First-principles data

1. Ti substituted for Al at the (211) twin boundary of θ-phase CuAl2, Al-site substitution, d = 1.1 Å from the GB plane, GB area per solute 0.74 nm²: r²SCAN (remark: not checked against measurements) segregation energy from substitutional solution in the CuAl2 bulk (negative when the solute is bound) -0.57 eV
2. amorphous In-Zn mixed oxide with a molar In-to-Zn ratio of 1:5, Zn atom (bonded to 4 O; to 5 O without the defect; 2.58 Å from the defect) at interstitial H (charge -1; as a hydroxyl; nearest metals Zn at 2.3 Å, Zn at 2.3 Å, Zn at 2.6 Å, Zn at 2.7 Å and Zn at 2.9 Å): HSE06 on r2SCAN geometries (remark: such values missed their lab check; a learned potential made the glass; it may ionize in a larger cell; metals trap two of the electrons, and in HSE06 such forms are almost never as stable as charge +1) ⁶⁷Zn quadrupolar coupling constant C_Q 12.0 MHz
3. amorphous phase of In-Ga-Zn-O with 3:2:1 cation stoichiometry, Ga atom (bonded to 4 O; 3.19 Å from the defect) at an O vacancy holding one H (charge +1; as H on metal; the missing O was bonded to 2 In and 1 Zn; nearest metals In at 1.9 Å, Zn at 2.3 Å, In at 2.6 Å, Ga at 2.9 Å and Ga at 3.3 Å): r²SCAN (remark: not checked against measurements; a learned potential made the glass; includes a lasting rearrangement of the glass; without the cell's charged background, about 0.2 eV higher per unit of positive charge; with the core hole its sign may differ) initial-state gallium 1s core-electron binding energy minus its mean value in the film without defects -0.18 eV, initial-state Ga 1s core-level shift (CLS) from the same atom's binding energy in the pristine structure 0.47 eV
4. the aqueous cleavage of the Si-Cl bond of SiCl2(OH)-Cl by HF2⁻, 3 further explicit waters, etchant at 1 mol/L, associative path: r2SCAN-D4/SMD//B3LYP-D4 (remark: this method missed its lab check; the change with temperature is unreliable) per-bond log10 TST rate (rate in s⁻¹) for 1 M etchant at T = 80 °C 7.3
5. amorphous phase of In-Ga-Zn-O with 1:1:2 cation stoichiometry, Ga atom (bonded to 4 O; 2.39 Å from the defect) at interstitial H (charge -1; as a hydroxyl; nearest metals Ga at 2.4 Å, In at 2.6 Å, Zn at 2.9 Å, Ga at 3.1 Å and Ga at 3.3 Å): r²SCAN (remark: not checked against measurements; a learned potential made the glass; metals trap two of the electrons, and in HSE06 such forms are almost never as stable as charge +1; includes a lasting rearrangement of the glass; without the cell's charged background, about 0.2 eV higher per unit of positive charge; with the core hole its sign may differ) initial-state gallium 1s core-electron binding energy minus its mean value in the film without defects 0.01 eV, initial-state Ga 1s core-level shift (CLS) from the same atom's binding energy in the pristine structure 0.38 eV
6. CHCHCHCHCH adsorbed on the Si-terminated TaSi2(10-12) surface: r2SCAN+rVV10//rev-vdW-DF2 (remark: the same calculation in rev-vdW-DF2 missed its lab check) formation energy ΔEf with respect to gaseous CH4 and H2 5.58 eV
7. freestanding ZrO2 membrane with (110) faces and 7 cation layers, derived from the tetragonal P42/nmc polymorph, indices in the a, b, c = 3.6, 3.6, 5.2 Å setting, adsorbate-free: r2SCAN+rVV10 (remark: not checked against measurements; it may have no barrier to the lower form; only metastable) separation of cation layers 1 and 2 (layer 1 outermost, mean of the two faces) 2.609 angstrom, separation of cation layers 2 and 3 (layer 1 outermost, mean of the two faces) 2.573 angstrom, separation of cation layers 3 and 4 (layer 1 outermost, mean of the two faces) 2.558 angstrom
8. a-InGaZnO4 at a low density of 4.75 g/cm³, O atom (neighbours Zn at 1.96 Å (which has 4 O), Zn at 2.03 Å (4 O), In at 2.08 Å (3 O), Zn at 2.22 Å (5 O); 3.09 Å from the defect) at an O vacancy holding one H (charge +1; as H on metal; the missing O was bonded to 1 In, 1 Ga and 1 Zn; nearest metals In at 2.0 Å, Zn at 2.0 Å, Ga at 3.4 Å, In at 3.6 Å and Zn at 4.1 Å): HSE06 on r2SCAN geometries (remark: such values missed their lab check; a learned potential made the glass; the sign means little, as η is near 1) C_Q (e²qQ/h) of ¹⁷O 2.91 MHz, quadrupole asymmetry parameter η 0.95
9. the reaction cyclo[C(CH3)CH2CH2CHCH]* → MeCpH* + H* on Sc/Si-terminated ScSi(010) (axes c < a < b), MeCpH: 1-methylcyclopentadiene: optB88-vdW//rev-vdW-DF2 (remark: not checked against measurements; the program warned about an electronic state) reaction energy for separately adsorbed reactants and products 0.04 eV
10. monoclinic HfO2(010) between Pt(111) electrodes, Hf atom (bonded to 5 O at 2.06 to 2.25 Å and 2 Pt at 2.72 to 3.27 Å; 2.5 Å into the monoclinic HfO2(010) from the electrode's outer plane) in a stack: PBEsol ΔSCF on r2SCAN geometries (remark: atoms' shifts narrowly missed their lab check; one small model of the interface; the shift's zero is unsure by a few tenths of an eV; the frozen core made Hf's shifts 21% too large in test molecules) Hf 4f core-electron binding energy shift (ΔCEBE), zeroed at the mean 3 to 5.5 Å from the metal in the monoclinic HfO2(010) layer -0.13 eV, Hf 4f initial-state shift with respect to the average binding energy in monoclinic HfO2(010) at 3–5.5 Å from the metal 0.46 eV, final-state contribution to the Hf 4f core-level shift relative to the mean line 3 to 5.5 Å from the metal in monoclinic HfO2(010) -0.59 eV
11. a-SiO2 (4.1 OH/nm²), reaction O-H* + TaCl5 → O-TaCl4* + HCl at a full inhibitor layer of (dimethylamino)trimethylsilane (bound by SiMe3(NMe2) + H* → SiC3H9* + C2H7N; 2.8 per nm²), in-plane cell area 1.45 nm², pressure of the gas 10 Pa: transition-state theory on r2SCAN+rVV10 (remark: not checked against measurements; one patch of a glass that a learned potential made; the slab has a lower form; with estimated vibrations) log10 of the frequency factor for reaction of the adsorbed molecule in s⁻¹ at 400 °C 14.4, log10[k(400 °C)/s⁻¹] for the adsorbed precursor state reacting -0.9
12. α-titanium [P63/mmc], vacancy-assisted diffusion of substitutional silicon on titanium sites, path: the lowest for long-range travel within one plane: r²SCAN activation energy for migration 1.20 eV
13. step in which adsorbed CH3C(O)O and adsorbed O react to give adsorbed CH2C(O)O and adsorbed OH on Mo(111): rev-vdW-DF2 (remark: not checked against measurements) reaction energy for separately adsorbed reactants and products 0.26 eV
14. gas-phase reaction GaHCl2 → GaHCl + Cl: a collision-limit estimate on ωB97M-V//PBE0-D3(BJ) (remark: not checked against measurements) upper-bound log10 k(p→∞) at 200 °C, with k in s⁻¹ -29.6, upper-bound log10 k(p→∞) at 300 °C, with k in s⁻¹ -21.5, upper-bound log10 k(p→∞) at 400 °C, with k in s⁻¹ -15.8
15. α-GeTe [R3m], Re on Ge's site: DD-RSH-CAM dNN(Re–Te) at q = +2 2.74 angstrom, Re displacement from the ideal lattice site, charge state +2 0.33 angstrom, dNN(Re–Te) at q = +1 2.71 angstrom, Re displacement from the ideal lattice site, charge state +1 0.27 angstrom, dNN(Re–Te) at q = 0 2.65 angstrom, Re displacement from the ideal lattice site, charge state 0 0.22 angstrom
16. short-circuited SrRuO3/BaTiO3/SrRuO3 (001) capacitor with a tetragonal P4mm film and RuO2-terminated electrodes, 17 cation-containing layers, BaO facing the electrodes, film at -2% equibiaxial strain, cubic SrRuO3 perovskite strained into registry with it, atomically abrupt, monodomain: spin-polarized r2SCAN+rVV10 on geometries relaxed without spin (remark: the same calculation in r2SCAN+rVV10 missed its lab check; sensitive to spin; carriers spilled into the film in r2SCAN+rVV10, so barriers and fields reflect a pinned band edge, not the interface; includes any change in the interface's bonding) change in the interfacial barrier EC − EF on ferroelectric switching (P away from minus toward the electrode) 1.16 eV
17. the reaction Co(CH2CHCH2)* → Co* + CH2CHCH2* on Si-terminated CoSi2(111) precovered with 16.1 Si per nm², 1.12 nm² cell: harmonic transition-state theory on optB88-vdW//rev-vdW-DF2 (remark: the same calculation in rev-vdW-DF2 missed its lab check on clean surfaces' barriers) log10 of the forward rate constant in s⁻¹ at 200 °C 3.3, log10 of the forward rate constant in s⁻¹ at 300 °C 4.9, log10 of the forward rate constant in s⁻¹ at 400 °C 6.1, log10 of the reverse rate constant in s⁻¹ at 300 °C, per site at unit coverages 9.4
18. reaction Ta(CH3)3Cl2* + AlI3* → Ta(CH3)3Cl* + AlClI3* on the Al-terminated Al3Ta(110) surface: harmonic transition-state theory on optB88-vdW//rev-vdW-DF2 (remark: the same calculation in rev-vdW-DF2 missed its lab check on barriers; an adsorbed state has a lower form, perhaps behind a barrier; no saddle was found on the path; further bonds break past the saddle) log10 of the forward rate constant in s⁻¹ at 200 °C, per site at unit coverages 8.5, log10 of the forward rate constant in s⁻¹ at 300 °C, per site at unit coverages 9.7, log10 of the forward rate constant in s⁻¹ at 400 °C, per site at unit coverages 10.5
19. magnesium-doped ZnO, hexagonal BN-like polymorph with planarity enforced, 16.7% cation-site doping, epitaxial constraint: wurtzite-phase (0001), biaxial strain -2%, single quasirandom configuration, Zn40Mg8O48: HSE06 on r2SCAN+rVV10 geometries (remark: this method missed its lab check) computed bandgap (counting any defect levels) 3.05 eV
20. dissociative electron capture by gaseous ZnH(SiH3) to give Zn(SiH3)⁻ and atomic hydrogen: r2SCAN-D4//ωB97X-D3(BJ) (remark: not checked against measurements) thermochemical threshold Eth(0 K) 1.95 eV
21. elemental ruthenium [Fm-3m], fluorine interstitial at an intrinsic-type stacking fault with (111) fault plane: r2SCAN (VASP) net atomic charge of F from Bader analysis, lowest-energy site in the fault -0.7 e, closest fluorine–ruthenium contact at the energetically preferred site inside the fault 1.987 angstrom, Bader charge of F far from the fault -0.6 e, shortest F–Ru bond length far from the fault 1.989 angstrom, relaxation volume far from the fault 13.7 Å^3
22. β-gallium sesquioxide [C2/m], F_i center: G0W0 from r2SCAN + r2SCAN relaxation energies (remark: a lower state may be missing; the guest may have taken a host atom's site; the host's gap may be too narrow; the carriers probably lie mostly on the host's atoms; not converged with the cell's size; not checked against measurements) (+2/+1) thermodynamic transition level above the valence band edge 0.59 eV
23. amorphous Al2O3 with 7.2 OH per nm², surface O atom (bonded to 3 Al; accepting an H bond from O; 2.9 Å below the adsorbate-free surface's top heavy atom) beside intact adsorbed SiH2I2, coverage 0.90 per nm²: PBEsol ΔSCF on r2SCAN+rVV10 geometries (remark: its lab check passed, but had no case like this; one small patch, and a learned potential made the glass; the surface is metastable, as it has a lower form; partly dissociated, with a bond stretched by over 18%; a bond of the surface opens) O 1s core ionization energy (relative to the vacuum level of the surface with no adsorbate, calibrated using one experimental peak) 536.14 eV, binding energy offset of the oxygen 1s photoemission peak from the substrate's own peak 0.10 eV
24. TiO2 (anatase, 8 f.u.) with Ti partially replaced by 1 Y and 1 Ta, most stable ordering identified (P1), optimized at zero stress, undistorted anatase axes labeled so that a ≤ b, single-domain state at 0 K and fixed strain: r2SCAN+rVV10 with PBEsol's Born charges and ε∞ (remark: this method missed its lab check; the cell is polar, so this may be a frozen ferroelectric's response) mean zero-frequency dielectric permittivity ε(0) 44.5, εs along a 53.0, static dielectric tensor component εbb 57.5, εc(0) 22.9